DFT results

According to DFT-PBE, the (11-20) surface of LaAgO2 (space group P63/mmc) (5.8 Å film) has an ionization potential of 3.92 eV.

According to DFT-PBE, Sn3SiGe4 (space group R3) has a volume of 25.1 Å3/atom.

According to r²SCAN+rVV10, MoWSeTe3 (space group Pm) (remark: doubtful: it includes the strain energy of another functional's geometry) has an E_f of -0.29 eV per atom.

According to DFT-r2SCAN, VTaC2 (space group P4/mmm) has a cell parameter a of 3.067 Å and a c-axis length of 4.326 Å.

At the DFT-PBEsol level, a (001) film of platinum diarsenide (about 11 Å thick, with Sb for the outermost As) shows a mean NN distance of 2.516 Å, a thickness t measured between outermost atomic centres of 9.040 Å and a dNN between a substituted site and the rest of the film of 2.642 Å.

According to DFT-HSE06, neutral Va_{Zr} in ZrHfS4 (space group P-3m1) (24-atom cell) (remark: doubtful: the moment doesn't fit the electron count, so bands are partly filled on this k-mesh) has a calculated widest band gap in the vicinity of the Fermi level of 0.799 eV, a calculated energy of the lowest unoccupied state relative to the highest occupied state of 0.000 eV, a total spin magnetic moment of the cell of 1 Bohr magnetons and a largest local magnetic moment (spin contribution) of 0.128 Bohr magnetons.

At the DFT-PBEsol level, a (10-10) film of lanthanum (about 10 Å thick, with Y for the outermost La) shows a DOS within ~0.2 eV of EF of 2.022 states/eV per atom.

According to DFT-PBE, Ga2In4As3Sb3 (space group Cm) has a volume of 30.7 Å3/atom.